Simulation summary

Crystal & Method & Remark & Harmonic free energy of adsorption at 10 Pa (200 °C) [eV] & Harmonic free energy of adsorption at 10 Pa (300 °C) [eV] & Harmonic free energy of adsorption at 10 Pa (400 °C) [eV] \\
\hline
SiBr$_{3}$I adsorbed on the (110) facet of Mo$_{3}$Si with Si as the terminating layer & r²SCAN+rVV10//rev-vdW-DF2 & the same calculation in rev-vdW-DF2 missed its lab check on binding energies & 0.45 & 0.71 & 0.97 \\